With r²SCAN+rVV10, we obtain for ordered HfSn0.5Ge0.5O4 (space group Cmmm) (on the lattice of Hf2TiGeO8) a hole effective mass (harmonic mean over directions) of 1.680 m_0.

With PBEsol, we obtain for CaN6 (space group Fddd) (-3.6% biaxial strain in the (100) plane, other dimensions held) (remark: doubtful) a hole effective mass (harmonic mean over directions) of 2.664 m_0.

With WC, we obtain for Pb2Mg2SSe3 (space group P4mm) (at 1.5 GPa) a hole effective mass (harmonic mean over directions) of 0.337 m_0.

With N12, we obtain for SrHfTeO6 (space group P312) (remark: doubtful) a hole effective mass (harmonic mean over directions) of 5.231 m_0.

Calculations on ordered Mg0.4Zn0.6S0.2Se0.8 (space group R3m) with r2SCAN yield a hole effective mass (harmonic mean over directions) of 0.371 m_0.

With TPSS, we obtain for C6H5AsO3 (space group P21/m) (at 1 GPa) (remark: doubtful) a hole effective mass (harmonic mean over directions) of 2.984 m_0.

Calculations on RuTiO3 (space group R3c) with vdW-DF2 (remark: doubtful) yield a hole effective mass (harmonic mean over directions) of 1.929 m_0.

Calculations on thiourea (CH4N2S) (space group Pnma) (at 6 GPa) with r²SCAN+D3(BJ) (remark: doubtful) yield a hole effective mass (harmonic mean over directions) of 1.000 m_0.

Calculations on Hf2GeSiO8 (space group P-4m2) with mBJ yield a hole effective mass (harmonic mean over directions) of 3.123 m_0.

With r²SCAN+D3(BJ), we obtain for CN2OSe2 (space group P212121) (at 4 GPa) a hole effective mass (harmonic mean over directions) of 1.955 m_0.

Calculations on BiRh2AsS2 (space group P21) with PBEsol yield a hole effective mass (harmonic mean over directions) of 0.360 m_0, a GH of 77.17 GPa, a Young's modulus (Voigt–Reuss–Hill average) of 196.1 GPa, a polycrystalline Poisson's ratio ν (Hill average) of 0.271 and a vL (polycrystal) of 5.304 km/s.

Calculations on ordered CuGa2S3I0.5Br0.5 (space group P1) (at 6 GPa) with r2SCAN (remark: doubtful) yield a hole effective mass (harmonic mean over directions) of 0.640 m_0.

With BEEF-vdW, we obtain for ZrCdSi2O7 (space group C2) (-3% uniaxial strain along [100]) (remark: doubtful) a hole effective mass (harmonic mean over directions) of 2.140 m_0.

With r2SCAN, we obtain for CrCsSO6 (space group P312) (remark: doubtful) a hole effective mass (harmonic mean over directions) of 1.538 m_0.

With r²SCAN+SOC, we obtain for yttrium disulfide (YS2) (space group P21/c) (remark: doubtful) a hole effective mass (harmonic mean over directions) of 0.286 m_0.

Calculations on CsKInBi (space group R3m) (at 1 GPa) with r2SCAN yield a hole effective mass (harmonic mean over directions) of 0.651 m_0.